amorphous In-Ga oxide (In:Ga = 1:1), O atom (bonded to 1 In and 2 Ga; 3.50 Å from the defect) at an O vacancy (charge 0; the missing O was bonded to 3 In and 1 Ga; nearest metals In at 1.7 Å, In at 2.0 Å, In at 2.4 Å, Ga at 2.4 Å and Ga at 3.4 Å); r2SCAN (remark: not checked against measurements; a learned potential made the glass; with the core hole its sign may differ); initial-state O 1s binding-energy shift (relative to its element's mean in the defect-free film) -0.27 eV; initial-state O 1s binding-energy shift (relative to the same atom without the defect) 0.09 eV
non-crystalline Ga-Zn oxide of metal composition Ga:Zn = 1:1, O atom (bonded to 2 Ga and 1 Zn; to 2 Ga and 2 Zn without the defect; 3.48 Å from the defect) at an O vacancy holding one H (charge -1; as H on metal; the missing O was bonded to 2 Ga and 1 Zn; nearest metals Ga at 1.8 Å, Ga at 1.8 Å, Zn at 2.4 Å, Zn at 3.0 Å and Zn at 3.3 Å); r2SCAN (remark: not checked against measurements; a learned potential made the glass; metals trap two of the electrons; without the cell's charged background, about 0.2 eV higher per unit of positive charge; with the core hole its sign may differ); initial-state O 1s binding-energy shift (relative to its element's mean in the defect-free film) -0.18 eV; initial-state O 1s binding-energy shift (relative to the same atom without the defect) -0.67 eV
non-crystalline In-Zn oxide of metal composition In:Zn = 2:1, O atom (bonded to 3 In and 1 Zn; 3.06 Å from the defect) at interstitial H (charge -1; as H on metal; nearest metals In at 1.8 Å, In at 1.8 Å, In at 3.2 Å, In at 3.5 Å and In at 3.6 Å); r2SCAN (remark: not checked against measurements; a learned potential made the glass; usually not the lowest form at this charge; includes a lasting rearrangement of the glass; without the cell's charged background, about 0.2 eV higher per unit of positive charge; with the core hole its sign may differ); initial-state O 1s binding-energy shift (relative to its element's mean in the defect-free film) -0.15 eV; initial-state O 1s binding-energy shift (relative to the same atom without the defect) -0.22 eV
amorphous indium gallium zinc oxide with an atomic ratio of In:Ga:Zn = 3:1:1, O atom (bonded to 2 In and 2 Zn; 2.84 Å from the defect) at an O vacancy holding one H (charge +1; as H on metal; the missing O was bonded to 2 In and 2 Zn; nearest metals Zn at 1.7 Å, Zn at 1.8 Å, In at 2.5 Å, In at 2.7 Å and Zn at 3.6 Å); r2SCAN (remark: not checked against measurements; a learned potential made the glass; without the cell's charged background, about 0.2 eV higher per unit of positive charge; with the core hole its sign may differ); initial-state O 1s binding-energy shift (relative to its element's mean in the defect-free film) 0.57 eV; initial-state O 1s binding-energy shift (relative to the same atom without the defect) 0.12 eV
non-crystalline In-Ga oxide of metal composition In:Ga = 1:2, O atom (bonded to 3 Ga; 3.91 Å from the defect) at interstitial H (charge -1; as a hydroxyl; nearest metals Ga at 2.4 Å, In at 2.7 Å, Ga at 2.8 Å, Ga at 3.1 Å and Ga at 3.2 Å); r2SCAN (remark: not checked against measurements; a learned potential made the glass; metals trap two of the electrons, and in HSE06 such forms are almost never as stable as charge +1; includes a lasting rearrangement of the glass; without the cell's charged background, about 0.2 eV higher per unit of positive charge; with the core hole its sign may differ); initial-state O 1s binding-energy shift (relative to its element's mean in the defect-free film) 0.72 eV; initial-state O 1s binding-energy shift (relative to the same atom without the defect) 0.48 eV
amorphous phase of InGaZnO4 (3 K/ps quench), O atom (bonded to 1 In, 1 Ga and 1 Zn; 2.61 Å from the defect) at interstitial H (charge -1; as a hydroxyl; nearest metals Ga at 2.3 Å, Zn at 2.4 Å, Zn at 2.5 Å, Zn at 2.6 Å and In at 2.6 Å); r2SCAN (remark: not checked against measurements; a learned potential made the glass; it may ionize in a larger cell; metals trap two of the electrons, and in HSE06 such forms are almost never as stable as charge +1; without the cell's charged background, about 0.2 eV higher per unit of positive charge; with the core hole its sign may differ); initial-state O 1s binding-energy shift (relative to its element's mean in the defect-free film) -0.23 eV; initial-state O 1s binding-energy shift (relative to the same atom without the defect) 0.07 eV
amorphous In-Ga-Zn oxide (In:Ga:Zn = 10:1:1), O atom (neighbours In at 2.06 Å (which has 5 O), In at 2.10 Å (5 O), In at 2.17 Å (5 O); 2.54 Å from the defect) at an O vacancy (charge 0; the missing O was bonded to 3 In and 1 Ga; nearest metals Ga at 1.5 Å, In at 2.2 Å, In at 2.2 Å, In at 2.8 Å and In at 3.6 Å); r2SCAN (remark: not checked against measurements; a learned potential made the glass; the structure isn't a minimum in HSE06; includes a lasting rearrangement of the glass; with the core hole its sign may differ); initial-state O 1s binding-energy shift (relative to its element's mean in the defect-free film) 0.13 eV; initial-state O 1s binding-energy shift (relative to the same atom without the defect) 0.30 eV
amorphous indium gallium zinc oxide with an atomic ratio of In:Ga:Zn = 1:1:4, O atom (bonded to 1 In, 1 Ga and 1 Zn; 2.92 Å from the defect) at an O vacancy (charge +2; the missing O was bonded to 1 Ga and 3 Zn; nearest metals Ga at 1.8 Å, Zn at 2.0 Å, Zn at 2.3 Å, Zn at 2.5 Å and Ga at 2.9 Å); r2SCAN (remark: not checked against measurements; a learned potential made the glass; without the cell's charged background, about 0.2 eV higher per unit of positive charge; with the core hole its sign may differ); initial-state O 1s binding-energy shift (relative to its element's mean in the defect-free film) 0.08 eV; initial-state O 1s binding-energy shift (relative to the same atom without the defect) 0.42 eV
amorphous indium gallium zinc oxide with an atomic ratio of In:Ga:Zn = 1:3:6, O atom (bonded to 1 In, 1 Ga and 1 Zn; 1.51 Å from the defect) at interstitial H (charge +1; as a hydroxyl; nearest metals Ga at 2.4 Å, Ga at 2.5 Å, Zn at 2.6 Å, Zn at 2.7 Å and Ga at 2.9 Å); r2SCAN (remark: not checked against measurements; a learned potential made the glass; without the cell's charged background, about 0.2 eV higher per unit of positive charge; with the core hole its sign may differ); initial-state O 1s binding-energy shift (relative to its element's mean in the defect-free film) 0.17 eV; initial-state O 1s binding-energy shift (relative to the same atom without the defect) 0.50 eV
amorphous indium gallium zinc oxide with an atomic ratio of In:Ga:Zn = 1:3:2, O atom (of a hydroxyl; neighbours Ga at 2.00 Å (which has 5 O), In at 2.38 Å (6 O); H at 0.966 Å; 0.97 Å from the defect) at interstitial H (charge -1; as a hydroxyl; nearest metals Ga at 2.4 Å, Ga at 2.7 Å, Ga at 2.7 Å, In at 2.7 Å and In at 2.8 Å); r2SCAN (remark: not checked against measurements; a learned potential made the glass; metals trap two of the electrons, and in HSE06 such forms are almost never as stable as charge +1; without the cell's charged background, about 0.2 eV higher per unit of positive charge; with the core hole its sign may differ); initial-state O 1s binding-energy shift (relative to its element's mean in the defect-free film) -0.02 eV; initial-state O 1s binding-energy shift (relative to the same atom without the defect) 0.03 eV
Ga2O3 in the amorphous phase, O atom (bonded to 3 Ga; 2.72 Å from the defect) at interstitial H (charge -1; as a hydroxyl; nearest metals Ga at 2.4 Å, Ga at 2.4 Å, Ga at 2.6 Å, Ga at 2.6 Å and Ga at 2.6 Å); r2SCAN (remark: not checked against measurements; a learned potential made the glass; metals trap two of the electrons; includes a lasting rearrangement of the glass; without the cell's charged background, about 0.2 eV higher per unit of positive charge; with the core hole its sign may differ); initial-state O 1s binding-energy shift (relative to its element's mean in the defect-free film) -0.31 eV; initial-state O 1s binding-energy shift (relative to the same atom without the defect) -0.17 eV
non-crystalline In-Zn oxide of metal composition In:Zn = 1:3, O atom (bonded to 4 Zn; 3.50 Å from the defect) at interstitial H (charge +1; as a hydroxyl; nearest metals Zn at 2.4 Å, Zn at 2.5 Å, Zn at 2.7 Å, In at 2.8 Å and Zn at 3.0 Å); r2SCAN (remark: not checked against measurements; a learned potential made the glass; without the cell's charged background, about 0.2 eV higher per unit of positive charge; with the core hole its sign may differ); initial-state O 1s binding-energy shift (relative to its element's mean in the defect-free film) -0.17 eV; initial-state O 1s binding-energy shift (relative to the same atom without the defect) 0.04 eV
non-crystalline In-Ga oxide of metal composition In:Ga = 1:5, O atom (bonded to 3 Ga; 2.71 Å from the defect) at interstitial H (charge +1; as a hydroxyl; nearest metals Ga at 2.4 Å, Ga at 2.6 Å, Ga at 2.7 Å, In at 2.8 Å and In at 2.9 Å); r2SCAN (remark: not checked against measurements; a learned potential made the glass; without the cell's charged background, about 0.2 eV higher per unit of positive charge; with the core hole its sign may differ); initial-state O 1s binding-energy shift (relative to its element's mean in the defect-free film) 0.32 eV; initial-state O 1s binding-energy shift (relative to the same atom without the defect) 0.01 eV
non-crystalline In-Zn oxide of metal composition In:Zn = 1:5, O atom (bonded to 4 Zn; 3.18 Å from the defect) at an O vacancy with one H 2.7 Å away (charge -1; as H on metal; the missing O was bonded to 4 Zn; the metals nearest to the vacant site are Zn at 1.6 Å, Zn at 1.7 Å, Zn at 1.7 Å, Zn at 2.8 Å and Zn at 3.1 Å); r2SCAN (remark: not checked against measurements; a learned potential made the glass; metals trap two of the electrons, and in HSE06 such forms are almost never as stable as charge +1; without the cell's charged background, about 0.2 eV higher per unit of positive charge; with the core hole its sign may differ); initial-state O 1s binding-energy shift (relative to its element's mean in the defect-free film) 0.24 eV; initial-state O 1s binding-energy shift (relative to the same atom without the defect) -0.05 eV
amorphous In-Ga-Zn oxide (In:Ga:Zn = 5:1:3), O atom (bonded to 4 In; 3.70 Å from the defect) at interstitial H (charge +1; as a hydroxyl; nearest metals Ga at 2.5 Å, In at 2.6 Å, In at 2.6 Å, In at 2.9 Å and In at 3.1 Å); r2SCAN (remark: not checked against measurements; a learned potential made the glass; without the cell's charged background, about 0.2 eV higher per unit of positive charge; with the core hole its sign may differ); initial-state O 1s binding-energy shift (relative to its element's mean in the defect-free film) 0.21 eV; initial-state O 1s binding-energy shift (relative to the same atom without the defect) 0.29 eV
amorphous In-Ga-Zn oxide (In:Ga:Zn = 2:1:3), O atom (bonded to 1 Ga and 3 Zn; 2.23 Å from the defect) at an O vacancy (charge +2; the missing O was bonded to 1 In and 3 Zn; nearest metals Zn at 1.9 Å, Zn at 2.1 Å, In at 2.5 Å, Zn at 2.6 Å and Zn at 3.1 Å); r2SCAN (remark: not checked against measurements; a learned potential made the glass; without the cell's charged background, about 0.2 eV higher per unit of positive charge; with the core hole its sign may differ); initial-state O 1s binding-energy shift (relative to its element's mean in the defect-free film) 0.28 eV; initial-state O 1s binding-energy shift (relative to the same atom without the defect) 0.23 eV